Calculations on the gas-phase dissociation c-C5HF7⁻ → C5F7 (SMILES FC1=[C]C(F)(F)C(F)(F)C1(F)F) + H⁻ (parent molecule: 1,3,3,4,4,5,5-heptafluorocyclopentene) with ωB97M-V//ωB97X-D3(BJ) (remark: not checked against measurements) yield a D(0 K) of 4.97 eV.

With r2SCAN meta-GGA, we obtain for Al on Si's site next to interstitial O in diamond cubic Si in Fd-3m (charge +1, C2v symmetry, local vibrational mode: the highest of 3, shared by the defect's O and Al) a harmonic vibrational frequency of 661 cm^-1, an ω_harm (64-site cell, 1 k-point) of 664 cm^-1 and a harmonic LVM frequency with the defect's ¹⁶O replaced by ¹⁸O of 637 cm^-1.